Simulation summary

Li₂BaI₄ in P4/nbm, (101) facet by r2SCAN+rVV10 -> surface formation energy 0.3 J/m^2
Y₂CuO₂Cl₃ in P3m1, (101̄0) facet by r2SCAN+rVV10 -> surface formation energy 0.6 J/m^2
Zr9Pb2C8 in R-3m, (0001) surface by r2SCAN+rVV10 -> surface formation energy 0.4 J/m^2
Pt₂ZnAl in Fm3̄m, (111) facet by DFT-r2SCAN -> surface formation energy 1.4 J/m^2
Ba₄Pd₁₁Cd₂H₂ in C2/m, (001) facet by DFT-r2SCAN -> surface formation energy 0.4 J/m^2
CaAu₂Si₂ in I4/mmm, (100) facet by DFT-r2SCAN -> surface formation energy 1.0 J/m^2
MgNiSi in Pnma, (100) facet, treated as non-magnetic by DFT-r2SCAN -> surface formation energy 1.4 J/m^2
NaLuS₂ in R3̄m, (101̄4) facet by DFT-r2SCAN -> surface formation energy 0.5 J/m^2
Ni₃Cu₂Be₄Zn₂ in I4/mmm, (001) facet, treated as non-magnetic by DFT-r2SCAN -> surface formation energy 1.2 J/m^2
CsBa₂PtAg₅ in P6̄m2, (0001) facet, another termination by DFT-r2SCAN -> surface formation energy 0.4 J/m^2
elpasolite Cs₂NaBiCl₆, (311) facet by vdW-DF3-opt2 -> surface formation energy 0.4 J/m^2
Ba₂Rh₅B₄ in C2/m, (201̄) facet by DFT-r2SCAN -> surface formation energy 0.8 J/m^2
BaPd₂Si in Cmcm, (001) facet by DFT-r2SCAN -> surface formation energy 0.8 J/m^2
CaScSn in I4/mmm, (001) facet by DFT-PBE -> surface formation energy 0.4 J/m^2
TaSbO₅ in P1̄, (111̄) facet by DFT-r2SCAN -> surface formation energy 1.2 J/m^2
Ag₁₁Sb in P3̄m1, (101̄1) facet by DFT-r2SCAN -> surface formation energy 0.8 J/m^2